Task: estimate the r2SCAN+rVV10 result for polar orthorhombic HfO₂ with Si substituting for 6.25% of the cations (in-plane cell vectors of the polar phase's (001) plane scaled by +1% biaxial strain, own orientation of lowest energy, one special quasi-random Hf₃₀Si₂O₆₄ cell).
Answer: average QTAIM atomic charge of Si 3.30 e, average QTAIM atomic charge of Hf 2.73 e and average QTAIM atomic charge of O -1.38 e